manganese telluride [P63/mmc], external pressure of 3 GPa by r²SCAN (remark: doubtful: it includes the strain energy of another functional's geometry) → enthalpy relative to the zinc-blende phase -11.73 meV per atom
2H-silicon carbide, external pressure of 10 GPa by non-SCC DFTB (tight binding) → enthalpy relative to the zinc-blende phase 17.32 meV per atom